DFT results

Compound; Symmetry; Theory; Formation energy per atom [eV/atom]
Li2GeTeO6; P-31c; r2SCAN; -1.74
LiTi₂Cl₆ (lithium titanium chloride); No. 2; r2SCAN+U+rVV10; -1.92
defect chalcopyrite HgAl₂Se₄; -; r2SCAN+rVV10; -0.81
Cs₂RbYF₆ (cesium rubidium yttrium fluoride); No. 225; r2SCAN; -3.57